Computed values

| formula | symmetry | case | functional | hole effective mass m_h* harmonically averaged over directions [m_e] |
|---|---|---|---|---|
| InGa3P3As | Cm | (001) in-plane biaxial strain of -3%, no out-of-plane cell relaxation | LDA | 0.164 |